Simulation summary

Crystal; Symmetry; Functional; Remark; Alloy formation enthalpy from the I4/mmm parent compounds ScNi2Si2 and ZrNi2Si2 [meV per atom]
orthorhombic Ni4 Sc1 Si4 Zr1; Cmmm; r²SCAN; doubtful: it includes the strain energy of another functional's geometry; -0.406